First-principles data

Q: What does r²SCAN+rVV10 give for LaSc2Te4 (Cmcm)?
A: The worst-axis resistivity scaling figure of merit ρ0 × λ is 71.9 ×10⁻¹⁶ Ω m².

Q: What does r²SCAN+rVV10 give for rhombohedral Ag₃TeSe₃Cl (R3m, rhombohedral)?
A: The cell volume per atom is 27 Å³ per atom.

Task: estimate the r²SCAN+rVV10 result for FePtSb6 (C2/m).
Answer: cell volume per atom 24 Å³ per atom

Q: What does DFT (r2SCAN) give for orthorhombic Sc₂ZnGa₅ (Pbam, orthorhombic)?
A: The Fermi-level density of states is 0.30 per eV per atom.

Task: estimate the r²SCAN+U result for tetragonal Sr₂VMoO₆ (I4/mmm, tetragonal).
Answer: total magnetic moment per atom 0.0 μB/atom

Task: estimate the r²SCAN+rVV10 shifted to the HSE06 gap result for rhombohedral K₃Ho₃NpS₈ (R3̄m, rhombohedral).
Answer: long-wavelength index of refraction 2.09, ε∞ 4.36, 589 nm refractive index 2.17, static electronic birefringence 0.141, birefringence (λ = 589 nm) 0.172 and Abbe value 19

Task: estimate the DFT (r2SCAN) result for orthorhombic Sc₂Pd₃Si₅ (Ibam, orthorhombic).
Answer: Fermi-level density of states 0.30 per eV per atom

Q: What does r²SCAN+rVV10 give for monoclinic TlCu(SO₄)(OH) (P2₁/m, monoclinic)?
A: The C44 is 5.0 GPa, the C55 is 17.9 GPa, the C66 is 19.9 GPa, the C15 is 10.4 GPa, the C25 is -0.1 GPa and the C35 is 7.6 GPa.

Q: What does DFT (r2SCAN) give for orthorhombic Tm₃Ru₂Ge₃ (Cmcm, orthorhombic)?
A: The C44 is 64.4 GPa, the C55 is 62.1 GPa and the C66 is 76.5 GPa.

Q: What does r²SCAN+rVV10 give for K2CeMgTe4 (P2/m)?
A: The avg. Bader charge (K) is 0.79 e, the avg. Bader charge (Ce) is 1.72 e, the avg. Bader charge (Mg) is 1.64 e and the avg. Bader charge (Te) is -1.23 e.

Q: What does r²SCAN+rVV10 give for monoclinic La₄RhPSe₂ (P2/m, monoclinic)?
A: The n(La 5d) per atom summed over filled states is 2.0, the centre of gravity of the occupied La 5d states with respect to the Fermi energy is -2.85 eV, the n(La 4f) per atom summed over filled states is 0.2, the centre of gravity of the occupied La 4f states with respect to the Fermi energy is -2.36 eV, the n(Rh 4d) per atom summed over filled states is 8.4 and the centre of gravity of the occupied Rh 4d states with respect to the Fermi energy is -2.57 eV.

Task: estimate the DFT (r2SCAN) result for monoclinic Ta₂Nb₃Mo₂ (C2/m, monoclinic).
Answer: C46 -7.6 GPa

Task: estimate the r²SCAN+rVV10 result for hexagonal LiTcO₄·3H₂O (P6₃mc, hexagonal).
Answer: me* in the ab plane 32 m₀ and me* along c 12 m₀

Task: estimate the DFT (r2SCAN) result for YTa3Se6 (P6322).
Answer: DOS effective mass md* of the conduction band 1.4 m₀, Nc at 300 K 4.1e+19 cm^-3, gap to the next-higher conduction band 0.11 eV, hole effective mass mp* 0.54 m₀, mdh* 0.56 m₀ and hole effective density of states (Nv) at 300 K 1e+19 cm^-3

Q: What does DFT (r2SCAN) give for rhombohedral UB₂C (R3̄m, rhombohedral)?
A: The average Bader volume per U atom is 18.1 Å³, the average Bader volume per B atom is 7.4 Å³ and the average Bader volume per C atom is 12.4 Å³.

Q: What does DFT (r2SCAN) give for the 155Gd Mössbauer resonance in orthorhombic GdOS (Cmce, orthorhombic)?
A: The isomer shift δ at the Gd site referred to a source embedded in SmPd₃ is 0.54 mm/s, the eQV_zz(Gd) is 5.27 mm/s, the principal EFG component Vzz at the Gd site is 12.0 ×10²¹ V/m² and the quadrupole asymmetry parameter for gadolinium is 0.54.

Task: estimate the DFT (r2SCAN) result for orthorhombic WMoNiB₂ (Imm2, orthorhombic).
Answer: principal EFG component Vzz at the Ni site 3.05 ×10²¹ V/m², quadrupole asymmetry parameter for nickel 0.72, modulus of the nickel nuclear quadrupole coupling e²Qq/h 11.9 MHz, highest pure quadrupole resonance frequency of nickel 6.47 MHz, principal EFG component Vzz at the B site 0.49 ×10²¹ V/m² and quadrupole asymmetry parameter for boron 0.55

Task: estimate the r²SCAN+U result for triclinic MgFeAlCr₃O₈ (P1, triclinic).
Answer: total magnetic moment per atom 0.0 μB/atom

Q: What does DFT (r2SCAN) give for cubic Ca₃Ga₂Ge₃O₁₂ (Ia3̄d, cubic)?
A: The principal EFG component Vzz at the Ca site is -2.35 ×10²¹ V/m², the quadrupole asymmetry parameter for calcium is 0.11, the modulus of the calcium nuclear quadrupole coupling e²Qq/h is 2.32 MHz, the highest pure quadrupole resonance frequency of calcium is 0.497 MHz, the principal EFG component Vzz at the Ga site is 1.43 ×10²¹ V/m² and the quadrupole asymmetry parameter for gallium is 0.00.

Q: What does DFT (r2SCAN) give for Y5GeS4 (I4/m)?
A: The unscreened plasma frequency is 4.86 eV, the RMS Fermi velocity is 7.62 ×10⁵ m/s, the ρ0 × λ is 16.6 ×10⁻¹⁶ Ω m², the lowest Drude plasma frequency is 4.64 eV, the largest intraband plasma frequency is 5.28 eV and the ρ × λ (best axis) is 14.2 ×10⁻¹⁶ Ω m².

Q: What does r²SCAN+U give for orthorhombic Ra₂Ce₂O₅ (Pbam, orthorhombic)?
A: The computed Eg^dir is 0.83 eV and the bandgap calculated with spin–orbit coupling (SOC) is 0.76 eV.

Task: estimate the DFT (r2SCAN) result for orthorhombic Zn₂Ga₅Al₂ (Ima2, orthorhombic).
Answer: unscreened plasma frequency 6.14 eV, RMS Fermi velocity 8.88 ×10⁵ m/s, ρ0 × λ 12.4 ×10⁻¹⁶ Ω m², lowest Drude plasma frequency 5.40 eV, largest intraband plasma frequency 6.88 eV and ρ × λ (best axis) 10.3 ×10⁻¹⁶ Ω m²

Task: estimate the DFT (r2SCAN) result for rhombohedral V₃Ru₂Ga₂ (R3̄m, rhombohedral).
Answer: Fermi-level density of states 0.28 per eV per atom

Q: What does DFT (r2SCAN) give for Hf2Ru3Si4 (C2/c)?
A: The avg. Bader charge (Hf) is 1.64 e, the avg. Bader charge (Ru) is -1.11 e and the avg. Bader charge (Si) is 0.01 e.